Calculated properties

Formula; Space group; Case; Method; Formation energy E_f [eV]
Pt5SiBi; P4/mmm, tetragonal; Bi_{Pt}^{0} (11-fold site), 28-atom cell, chemical potentials of the pure elements; r²SCAN; 2.34